First-principles data

Task: estimate the Boltzmann equation in r2SCAN+U result for Cu2VO3(AsO4) (#9) (temperature: 300) (remark: without scattering by spins).
Answer: average lattice thermal conductivity at room temperature from the Boltzmann transport equation with r2SCAN+U 1.14 W/(m·K), lattice thermal conductivity along the least conductive direction at room temperature (r2SCAN+U) 0.67 W/(m·K) and κ_L,max/κ_L,min (r2SCAN+U, 300 K) 2.15

Q: What does r2SCAN+rVV10 give for the (110) Hg4BeSe5 surface (#82)?
A: The specific surface energy is 0.4 J/m^2.

Task: estimate the r2SCAN result for Zn2Si2As3P (#5).
Answer: r2SCAN electron-phonon coupling constant λ at a doping of 0.1 holes per atom 0.47, logarithmic average phonon frequency ω_log at 0.1 holes per atom in r2SCAN 17.5 meV, r2SCAN-based critical temperature for superconductivity in anisotropic theory under p-type doping of 0.1 holes per atom 1.7 K and r2SCAN-calculated critical temperature for superconductivity at a hole doping level of 0.1 per atom 1.6 K

Q: What does r2SCAN+rVV10 give for AgIn3P2Se2 (#115)?
A: The B_0 is 61 GPa.

Task: estimate the Boltzmann equation in r2SCAN result for Cu2CdSiSe3S (#8).
Answer: relative coherence contribution to the lattice thermal conductivity at room temperature (BTE, r2SCAN) 3.20 %, max-to-min anisotropy ratio of the phonon thermal conductivity at room temperature from r²SCAN BTE calculations 1.20, smallest eigenvalue of the κ_L tensor at room temperature (r2SCAN-BTE) 2.92 W/(m·K), mean relative phonon linewidth at room temperature (BTE, r2SCAN) 3.45 % and r²SCAN-calculated mean κ_ph at room temperature 3.23 W/(m·K)

Task: estimate the r2SCAN result for the (001) Co5B2P surface (#140).
Answer: vacuum work function 4.9 eV

Task: estimate the r2SCAN result for Zr3BN (#63).
Answer: modulus of rigidity 93 GPa and modulus of elasticity 236 GPa

Q: What does r2SCAN give for the (031) surface of AgZnInTe3 (C222)?
A: The specific surface energy is 0.3 J/m^2.